First-principles data

formula & space group & case & method & remark & result \\
\hline
BN & Fmm2 & -1.2% biaxial strain in the (010) plane & LDA & - & strain-induced change in total energy 9.156 meV per atom; mean in-plane normal stress in the tension-positive convention -14.31 GPa \\
NaBi2 & Fd-3m & - & AM05+SOC & doubtful: the k-mesh, or the interpolation on it, may be too coarse & DOS near E_F (about ±0.2 eV) 0.516 states/eV per atom \\